[DFT-r2SCAN] Ti₂N (titanium nitride) (space group P4₂/mnm), vacancy-mediated migration of ruthenium, on the Ti sublattice, in a pair with one Ti vacancy: magnetic moment of Ru (at the transition state) = 0.64 μB, relaxation volume (at the transition state) = -1.5 Å³, shortest Ru-N distance (at the transition state) = 2.08 Å, shortest Ru-Ti distance (at the transition state) = 2.51 Å